Calculated properties

With r2SCAN, we obtain for Sr3Ir4Si4 (I-43m) an energy release (−ΔE) on reactive uptake of N2 of 4.37 eV per molecule and a first-step N2 uptake by mass of 2.4 %.
With r2SCAN, we obtain for the potassium lithium arsenide KLi2As (Pmmn) a bulk modulus B0 of 22 GPa.
With HSE06, we obtain for the lithium calcium iodide Li2CaI4 (P4_122) a computed min. direct gap of 5.06 eV.
Calculations on the barium scandium oxide Ba2Sc2O5 (Ima2) with HSE06 yield a computed energy gap of 4.19 eV.
With r²SCAN+rVV10, we obtain for the MgBeSi2P4 (100) surface (I-4) an ionisation energy of 5.03 eV.
With HSE06+D3, we obtain for PbZrS3 (Pnma) a net magnetic moment μ of 0.00 Bohr magnetons per atom.
Calculations on the calcium iridium nitride Ca2IrN2 (I4/mmm) with r2SCAN yield a mean atomic volume of 16.1 Å^3/atom.
With derived from VASP (r²SCAN) and from the RPA on formation and cohesion (on r²SCAN's orbitals), we obtain for BaPd2Sn intermetallic (Pmmn) a random-phase approximation energy of formation relative to the DFT value of -0.025 eV/atom.
With HSE06, we obtain for RbCaPO4 (P2_1/m) a computed energy gap of 6.76 eV.
With r²SCAN+rVV10, we obtain for a (11-1)-oriented surface of rubidium sodium lead oxide RbNaPbO3 (C2/c) a surface formation energy of 0.69 J m-2.
Calculations on a (100)-oriented surface of copper magnesium oxide CuMg3O4 (I4/mmm) with r2SCAN yield a WF of 3.80 eV.
With r²SCAN+U, we obtain for the tantalum tungsten oxide TaWO5 (C2/c) a bulk modulus B0 of 226 GPa.
Calculations on the niobium ruthenium boride Nb2RuB2 (P4/mnc) with r2SCAN yield a ΔHf of -0.69 eV/atom.
With r²SCAN+U, we obtain for LiV3O3F7 (P1) (remark: the magnetic order is undecided) a net magnetic moment μ of 0.00 Bohr magnetons per atom.
With HSE06, we obtain for LiSi3P3 (Pbam) a computed energy gap of 1.89 eV.
With r2SCAN, we obtain for a (112)-oriented surface of CoZn3 intermetallic (I4/mmm) a WF of 4.59 eV.
When Rb2Te (phase not stated) is measured, the band gap is 3.3 eV. Calculations on antifluorite rubidium telluride (Fm-3m) with HSE06 yield a computed energy gap of 2.66 eV.
Calculations on Ti4As3 (I-43d) with r²SCAN+DMFT at 600 K with a fixed double counting, paramagnetic yield an energy gap from paramagnetic DMFT of 0.0 eV, a mass enhancement m*/m from DFT+DMFT of 1.23, a DMFT electronic specific heat coefficient per formula unit of 19.1 mJ/(mol K²), a largest equal-time local moment ⟨m_z²⟩^(1/2) from dynamical mean-field theory (DMFT) of 1.61 μ_B and a DMFT long-time local moment along one axis in the paramagnetic state, maximum over sites of 0.17 μ_B.
With G0W0 from r²SCAN, before the exciton, we obtain for the silver magnesium gallium sulfide AgMg2GaS4 (I-42m) a computed QP gap Eg (G₀W₀, no e–h interaction) of 3.72 eV.
With r2SCAN, we obtain for 6H-BaTcO3 (P63/mmc) a ΔHf of -2.42 eV/atom.
With r2SCAN, we obtain for the η-Ti4Cu2O (110) surface a surface formation energy of 2.18 J m-2.
With r²SCAN+U+rVV10, we obtain for CrO(PO4) (P4/n) a ρ of 3.55 g/cc and a formation energy ΔEcp relative to the most competing phases of 37 meV/atom.
Calculations on the (102) surface of Co5SiB2 (I4/mcm) with r2SCAN yield a surface formation energy of 2.31 J m-2.
Calculations on Mg2Cd2TeSe3 (C2) (temperature: 300, mass of: Mg, mass: 112.4) with Boltzmann equation in r²SCAN, with Mg's mass set to 112.4 yield a coherence fraction κC/(κP + κC) at 300 K from r2SCAN BTE calculations with one element's mass modified of 2.00 %, a four-phonon scattering fraction for heat-carrying modes at 300 K from the Boltzmann transport equation with r2SCAN and an altered atomic mass for one element of 16.0 %, a phonon mean free path at 50% cumulative lattice thermal conductivity at 300 K (BTE, r2SCAN, one element's mass changed) of 155.1 nm, an a-axis lattice thermal conductivity κ_lat at 300 K with mass substitution on one element (r2SCAN, phonon BTE) of 5.84 W m-1 K-1, a phonon thermal conductivity along the b axis at T = 300 K from r²SCAN Boltzmann transport calculations with the mass of one atomic species modified of 5.82 W m-1 K-1 and a κph ∥ c (300 K, phonon BTE, DFT-r2SCAN, modified mass for one element) of 5.54 W m-1 K-1.
With r2SCAN, we obtain for the calcium manganese iron germanide CaMnFeGe2 (I-4m2) a mean atomic volume of 18.0 Å^3/atom.
With r2SCAN, we obtain for the manganese germanide MnGe2 (I4/mcm) a maximum local magnetic moment of 2.69 μ_B, a volume magnetization μ0M of 0.00 T, an absolute spin polarisation at the Fermi level of 0.00 % and a magnetic energy difference ΔE = E_other − EFM (lowest-energy other order) of -18 meV per magnetic atom.
With r²SCAN+U, we obtain for the barium vanadium oxide Ba3V2O7 (I4/mmm) a maximum local magnetic moment of 0.76 μ_B, a volume magnetization μ0M of 0.00 T and a magnetic energy difference ΔE = E_other − EFM (lowest-energy other order) of -51 meV per magnetic atom.
With HSE06, we obtain for the lithium bismuth chloride LiBi2Cl7 (P-1) a computed energy gap of 4.13 eV.
With HSE06, we obtain for BaDy2NiO5 (Immm) (remark: 4f moments left out) a net magnetic moment μ of 0.00 Bohr magnetons per atom.
With r2SCAN, we obtain for Rb2SiS3 (C2/m) a shear modulus of 8 GPa and an E of 21 GPa.
With HSE06, we obtain for In2GeS (I-42d) a HSE06 Young's modulus of 62 GPa, a modulus of rigidity from HSE06 of 24 GPa and a K0 of 51.3 GPa.
With PBEsol+DMFT at 600 K, we obtain for rhombohedral Fe-I boracite (Fe3B7O13I) a magnetic-ion PDOS normalized to the total DOS at the poorer DMFT gap edge (0 when the gap is absent or determined by a wide band) of 86 %.